DFT results

Within GGA-PBEsol, ZrVN2 (P3m1) is found to have a bulk modulus B0 of 268 GPa. The neutral Ge vacancy (next to 2 Au and 1 Ge) in Ba3Au2Ge4 (C2/m) (cell size N_atoms = 27) was studied in r²SCAN, where its mean density of states in a window of roughly ±0.4 eV centred on EF equals 0.488 states/eV per atom. Within HSE, the neutral Se vacancy (site 2 of 3) in La3MnGaSe7 (P63) (24-atom supercell, referenced to the pure elements) (remark: not the ground state; doubtful: it includes the strain energy of another functional's geometry) is found to have an energy of formation of 2.44 eV. Within HSE, the (0 1 0) facet of Y2PtGa2 (C2/m) (4.3 Å thick film) is found to have a theoretical band gap Eg of 0.00 eV. Within r2SCAN+SOC, the (1 0 0) facet of Nb8Ir (I4/mmm) (19.4 Å thick film) is found to have a vacuum work function of 3.70 eV. Substitutional Bi on the Te site (next to 1 Au and 2 Sb) in BaAuSbTe3 (P21/m) (sublattice concentration 1/12) was studied in HSE (remark: doubtful), where its theoretical maximum gap around the Fermi energy equals 0.583 eV. La2RhZn3 (Pmm2) was studied in r²SCAN, where its mean density of states in a window of roughly ±0.4 eV centred on EF equals 0.710 states/eV per atom. Within HSE, LaPt4Zn (F-43m) is found to have a mean density of states in a window of roughly ±0.4 eV centred on EF of 0.290 states/eV per atom. Within GGA-PBEsol, Fe8Ga (I4/mmm) is found to have a volume per atom of 11.1 Å³ per atom. Within vdW-DF3-opt2, Na2PbGeCl6 (R3) is found to have a volume per atom of 26.7 Å³ per atom. Within GGA-PBEsol, the neutral Ir vacancy in LaIrAl (Pnma) (cell size N_atoms = 24) is found to have a mean density of states in a window of roughly ±0.4 eV centred on EF of 0.605 states/eV per atom. The (10-10) facet of Hf2IrAl3 (P63/mmc) (9.0 Å thick film) was studied in N12, where its mean density of states in a window of roughly ±0.2 eV centred on EF equals 0.930 states/eV per atom. Li substituting for Ge in Ti5Ge3 (P63/mcm) (16.7% Li) was studied in HSE, where its mean density of states in a window of roughly ±0.4 eV centred on EF equals 0.535 states/eV per atom. Within r²SCAN, the (110) surface of Zr4Zn3Al (P4/mmm) (6.5 Å film) is found to have a mean density of states in a window of roughly ±0.2 eV centred on EF of 1.062 states/eV per atom. The neutral Pt vacancy (site 3 of 3) in La2Pt4AuSn3 (P-4m2) (cell size N_atoms = 30) was studied in GGA-PBEsol, where its mean density of states in a window of roughly ±0.4 eV centred on EF equals 0.617 states/eV per atom. Within GGA-PBEsol, the neutral Si vacancy (site 4 of 12) in GeSi12C3 (P1) (32-atom supercell, referenced to the pure elements) (remark: doubtful: it relaxed to a cell whose proportions differ from the given one's by over 8%) is found to have an energy of formation of 0.37 eV. Within OFR2, Ti3NiGe2Si2 (Pm) is found to have a mean density of states in a window of roughly ±0.4 eV centred on EF of 0.588 states/eV per atom. Within HSE, BaAlP2O8 (P-3m1) is found to have a mean density of states in a window of roughly ±0.4 eV centred on EF of 0.431 states/eV per atom. Within PBEsol+DMFT, the (1 0 0) facet of B19 TiAu martensite (4.6 Å thick film) is found to have a theoretical band gap Eg of 0.00 eV. Within PET-MAD-S 1.6 (machine-learned potential), Hg substituting for In in Ca2Zn3In (Cm) (1 in 4) is found to have a substitutional energy of 0.03 eV. Within PET-OMat-S (machine-learned potential), Mn6Co5Ga (Cmmm) (remark: without LO-TO splitting) is found to have a highest-frequency Γ mode without LO–TO splitting of 293 cm⁻¹. RuCo4Ni3 (Pmm2) was studied in GGA-PBEsol, where its net spin moment equals 0.90 μB/atom. Within TM, the (1 0 0) facet of CaNiCN (P4/nmm) (10.3 Å thick film) is found to have a vacuum work function of 3.05 eV. The (11-20) facet of SrCuBi (R3m) (4.6 Å thick film) was studied in GGA-PBEsol, where its mean density of states in a window of roughly ±0.2 eV centred on EF equals 0.103 states/eV per atom. manganese(II) aluminate spinel was studied in HSE (remark: not the ground state), where its Debye temperature from elastic constants equals 705.7 K. Within r²SCAN, Hf2MoO6 (C2/m) is found to have a formation energy of -3.12 eV per atom. Within r²SCAN, Cu substituting for Ag (site 1 of 2) in Pd12Ag3Ga (P4/mmm) (1 in 6) (remark: doubtful) is found to have a substitutional energy of -0.03 eV. The (1 0 0) facet of Pt4Pd4Zn (I4/mmm) (8.2 Å thick film) was studied in r²SCAN, where its mean density of states in a window of roughly ±0.2 eV centred on EF equals 1.255 states/eV per atom. Within DFT-LDA, the (11-20) facet of HfZrBiSb (P-3m1) (6.2 Å thick film) is found to have a mean density of states in a window of roughly ±0.2 eV centred on EF of 0.579 states/eV per atom. Within GGA-PBEsol, the (1 1 0) facet of PdNi2Sn4 (C2/m) (11.6 Å thick film) is found to have a vacuum work function of 4.47 eV. Y3Zn2Si4 (C2/m) was studied in r²SCAN, where its min. internuclear distance equals 2.329 Å. CuIn (P6/mmm) was studied in WC (remark: doubtful: it includes the strain energy of another functional's geometry), where its formation energy equals 0.02 eV per atom.